At the LDA level, a Te-on-Sb substitution (site 2 of 2) in Zn₃Sb₂ [No. 2] (1 of 12 replaced) shows a mean density of states in a window of roughly ±0.4 eV centred on E_F of 0.175 states/eV per atom.
At the GGA-PBEsol level, neutral interstitial C in CrPt₆In [No. 123] (supercell of 32 atoms) shows a mean density of states in a window of roughly ±0.4 eV centred on E_F of 0.848 states/eV per atom, a spin polarisation of the electronic states near the Fermi level of 44.32 % and a largest local spin magnetic moment μ_spin of 2.528 μ_B.
According to r²SCAN, a Mn-on-Co substitution in Co₂B [No. 140] (1 of 16 replaced) has a mean density of states in a window of roughly ±0.4 eV centred on E_F of 0.655 states/eV per atom, a spin polarisation of the electronic states near the Fermi level of -56.99 %, a net spin magnetisation per cell of 23.09 μ_B and a largest local spin magnetic moment μ_spin of 3.006 μ_B.
According to HSE, a neutral S-on-Mo antisite (site 1 of 2) in Ta2Mo2S3Se5 [P3m1] (36-atom cell) has a mean density of states in a window of roughly ±0.4 eV centred on E_F of 0.389 states/eV per atom.
At the HSE12s level, a sheet of Hf2TaS3Te3 shows a mean density of states in a window of roughly ±0.4 eV centred on E_F of 0.336 states/eV per atom.
According to PBEsol+SOC, a neutral Ba vacancy (site 1 of 2) in NaBa₃Ta₂O₉ [No. 164] (supercell of 30 atoms) (remark: doubtful: a reported test of magnetic order or of stability may not show what is said of it) has a mean density of states in a window of roughly ±0.4 eV centred on E_F of 0.603 states/eV per atom.
According to HSE, Co substituting for Mn in ZrTi3Mn2 [P4/mmm] (12.5% Co) has a mean density of states in a window of roughly ±0.4 eV centred on E_F of 0.550 states/eV per atom.
At the LDA level, TaNi5 [F-43m] shows a mean density of states in a window of roughly ±0.4 eV centred on E_F of 0.933 states/eV per atom.
At the GGA-PBEsol level, a Sn-on-Ir substitution in IrAl₃ [No. 194] (with 25% tin) shows a mean density of states in a window of roughly ±0.4 eV centred on E_F of 0.225 states/eV per atom.
At the r²SCAN+SOC level, LaRhGa₅ [No. 123] shows a mean density of states in a window of roughly ±0.4 eV centred on E_F of 0.323 states/eV per atom.
According to GGA-PBEsol, a Zn-on-Ag substitution in Pt₃Ag [No. 139] (1 of 8 replaced) has a mean density of states in a window of roughly ±0.4 eV centred on E_F of 1.049 states/eV per atom.
According to HSE, a Sb-on-Rh substitution in Cr3Si-type Nb₃Rh (1 of 8 replaced) has a mean density of states in a window of roughly ±0.4 eV centred on E_F of 0.589 states/eV per atom.
According to r²SCAN, a Ga-on-Fe substitution in L12 Ni₃Fe [No. 221] (1 of 8 replaced) has a mean density of states in a window of roughly ±0.4 eV centred on E_F of 0.584 states/eV per atom, a spin polarisation of the electronic states near the Fermi level of -52.16 %, a net spin magnetisation per cell of 37.86 μ_B and a largest local spin magnetic moment μ_spin of 3.209 μ_B.
At the LDA level, a Pt-on-Au substitution (14-fold site) in Ca₄Au₃Sb [No. 139] (1 of 12 replaced) (remark: doubtful) shows a mean density of states in a window of roughly ±0.4 eV centred on E_F of 0.461 states/eV per atom.
According to r²SCAN, a Si-on-Bi substitution in Sc₆MnBi₂ [No. 189] (with 25% silicon) has a mean density of states in a window of roughly ±0.4 eV centred on E_F of 0.514 states/eV per atom, a spin polarisation of the electronic states near the Fermi level of 10.62 %, a net spin magnetisation per cell of 2.334 μ_B and a largest local spin magnetic moment μ_spin of 3.569 μ_B.
At the r²SCAN level, a Bi-on-Te substitution (3-fold site) in Cr₄VTe₈ [No. 164] (1 of 16 replaced) shows a mean density of states in a window of roughly ±0.4 eV centred on E_F of 0.480 states/eV per atom, a spin polarisation of the electronic states near the Fermi level of 49.74 % and a largest local spin magnetic moment μ_spin of 3.582 μ_B.
At the rev-vdW-DF2 level, Ba substituting for Sr (14-fold site) in Sr10Si10O [C2/m] (1 in 20) shows a mean density of states in a window of roughly ±0.4 eV centred on E_F of 0.317 states/eV per atom.
At the r²SCAN+rVV10 level, a Ga-on-Pt substitution in PtPdCuSn [No. 119] (1 of 8 replaced) shows a mean density of states in a window of roughly ±0.4 eV centred on E_F of 0.378 states/eV per atom.
According to TPSS, neutral interstitial F in Ge₁₅C [No. 1] (supercell of 32 atoms) has a mean density of states in a window of roughly ±0.4 eV centred on E_F of 0.144 states/eV per atom.
At the LDA level, Mn₂CoNi [No. 12] shows a mean density of states in a window of roughly ±0.4 eV centred on E_F of 1.369 states/eV per atom.
According to mBEEF, MgYPd5AsP [P4mm] has a mean density of states in a window of roughly ±0.4 eV centred on E_F of 0.274 states/eV per atom.
At the r²SCAN level, Ag₅PdAl [No. 1] shows a mean density of states in a window of roughly ±0.4 eV centred on E_F of 0.299 states/eV per atom and a mixing enthalpy with respect to R3̄ Ag₆Al and R3̄ Pd₆Al of -31.21 meV/atom.
At the GGA-PBEsol level, a neutral Al vacancy (next to 6 Al, 4 Co and 4 Ru) in Ru₂Co₃NiAl₆ [No. 47] (supercell of 24 atoms) shows a mean density of states in a window of roughly ±0.4 eV centred on E_F of 0.703 states/eV per atom.
According to optB88-vdW, a C-on-P substitution in Ga₂AlN₂P [No. 186] (1 of 6 replaced) has a mean density of states in a window of roughly ±0.4 eV centred on E_F of 0.061 states/eV per atom.
At the r²SCAN+rVV10 level, a Fe-on-Ni substitution in L21 VNi₂Al (1 of 16 replaced) (remark: doubtful) shows a mean density of states in a window of roughly ±0.4 eV centred on E_F of 0.913 states/eV per atom, a spin polarisation of the electronic states near the Fermi level of 1.33 %, a net spin magnetisation per cell of 3.217 μ_B and a largest local spin magnetic moment μ_spin of 2.062 μ_B.
According to rVV10, Pb substituting for Pd (site 3 of 3) in HfPd3Te7Se [P3m1] (1 in 9) has a mean density of states in a window of roughly ±0.4 eV centred on E_F of 0.466 states/eV per atom.
According to SCAN+rVV10, a Cl-on-S substitution (next to 1 Mo and 2 Ti) in TiMo₃S₂Se₆ [No. 8] (1 of 4 replaced) has a mean density of states in a window of roughly ±0.4 eV centred on E_F of 0.247 states/eV per atom.
According to GGA-PBEsol, a neutral S-on-Ti antisite in TiSnS2Se2 [Cm] (36-atom cell) has a mean density of states in a window of roughly ±0.4 eV centred on E_F of 0.261 states/eV per atom.
At the GGA-PBEsol level, a neutral Ni vacancy in V₇Ni [No. 229] (supercell of 32 atoms) shows a mean density of states in a window of roughly ±0.4 eV centred on E_F of 1.317 states/eV per atom.
At the r²SCAN level, a neutral Al vacancy in BaZn₂Al [No. 166] (supercell of 32 atoms) shows a mean density of states in a window of roughly ±0.4 eV centred on E_F of 0.614 states/eV per atom.
At the LDA level, InGeGaTe₃ [No. 42] shows a mean density of states in a window of roughly ±0.4 eV centred on E_F of 0.373 states/eV per atom.
At the LDA level, a neutral Ga vacancy (site 2 of 2) in BaSrGa₂Al₂ [No. 99] (supercell of 24 atoms) shows a mean density of states in a window of roughly ±0.4 eV centred on E_F of 0.499 states/eV per atom.